Sn interstitial in a-Ni55W45, initially placed in the largest voids and relaxed, averaged over sites | RPBE on r²SCAN geometries (remark: the same calculation in r2SCAN missed its lab check; a learned potential made the glass; other atoms move most in some hops; single hops understate the barrier to diffusion) | lowest single-hop migration barrier 1.95 eV
β-Si3N4(0001) with 6.0 NH2 and 6.0 NH per nm², etch step (*N)SiF3 + HF(g) + H2O(g) → *NH + H2O(g) + SiF4(g) (HF breaking the last Si-N back bond, with H2O as the proton's relay; once the site has reacted with 2 HF; the site also has a dative bond), 1.50 nm² cell | ωB97M-V//r²SCAN+rVV10 with a CCSD(T) cluster correction (remark: not checked against measurements; the reference surface relaxed to a lower form) | energy change of reaction, separated reactants to products after desorption -0.63 eV | reaction energy to the adsorbed products, referenced to the separated reactants, excluding desorption -1.88 eV | energy to desorb both gaseous products 1.25 eV
BaTiO3-based perovskite alloy with 1 Sc on the Ti sublattice and 1 F on the O sublattice per 8 formula units, most stable configuration found, fully relaxed, monoclinic Cm, pseudocubic a ≤ b ≤ c | LDA (remark: the same calculation in PBEsol on the r2SCAN+rVV10 structure missed its lab check) | ε_∞ along a 5.95 | clamped-ion permittivity along the b axis 5.95 | ε_∞ along c 5.56
substitutional Nb on one Si site 5.1 Å below the Si-terminated PtSi(011) surface, b < a < c setting | BEEF-vdW on rescaled rev-vdW-DF2 geometries (remark: the same calculation in rev-vdW-DF2 missed its lab check on pure metals) | formation energy of substitutional Nb on the Si site (referenced to the elemental solids) 1.87 eV
N on O's site near the interface of amorphous Al2O3 on amorphous InGaZnO4, 2.6 Å into the amorphous Al2O3 from interface 2, at a site bonded to 2 Al | HSE06 (remark: one site in one model; a metastable level; not converged with the cell's size; its depth differs with its charge; this method missed its lab check) | +2/+1 trap level above the valence band edge of amorphous InGaZnO4 1.32 eV | conduction band minimum of amorphous InGaZnO4 minus the (+2/+1) charge transition level 1.30 eV | +2/+1 trap level above the valence band edge of amorphous Al2O3 1.10 eV | conduction band minimum of amorphous Al2O3 minus the (+2/+1) charge transition level 4.34 eV
amorphous oxide of In and Zn in the atomic ratio 1:3, Zn atom (with a share of the trapped electrons; neighbours O at 1.92 and 1.94 Å; nearest metal Zn at 2.39 Å; 1.74 Å from the defect) at an O vacancy with one H 3.9 Å away (charge -1; as H on metal; the missing O was bonded to 1 In and 3 Zn; the metals nearest to the vacant site are Zn at 1.5 Å, Zn at 1.7 Å, Zn at 1.8 Å, Zn at 2.6 Å and Zn at 2.9 Å) | HSE06 on r²SCAN geometries (remark: such values missed their lab check; a learned potential made the glass; metals trap two of the electrons, and in HSE06 such forms are almost never as stable as charge +1) | ⁶⁷Zn quadrupole coupling C_Q (eQV_zz/h) 45.6 MHz | quadrupolar asymmetry parameter η_Q 0.28
4H-SiC, C-vacancy pair (C_Si–V_Si), hexagonal and quasi-cubic Si sites, net spin 0 μB at charge 0 and 1 μB at charge -1, metastable configuration at charge -1 | HISS (remark: the spin is unsure; may be a broken-symmetry spin state; from an extrapolated curve; such barriers missed their lab check, and real ones can be far lower) | hole capture barrier E_b (classical, CCD, initial charge state q = -1) 1.62 eV
hydroxylated (101) face of α-cristobalite SiO2 with 4.9 OH nm⁻² present as single silanols, band of the Si-O stretch of O bonded to Si and Sn (mixed with the Sn-O stretch of O bonded to Si and Sn; one mode per cell) at the reacting site before the step Sn-O-H* + HfCl4 → Sn-O-HfCl3* + HCl (earlier: SnCl4 binds at O-H and loses Cl as HCl, then H2O replaces the grafted group's Cl with OH, releasing HCl (three times)), 1.6 nm² surface cell | r²SCAN+rVV10 (remark: such values missed their lab check in r2SCAN+rVV10) | harmonic vibrational wavenumber ν̃ 1054 cm^-1 | harmonic wavenumber after deuteration (H → D) 1049 cm^-1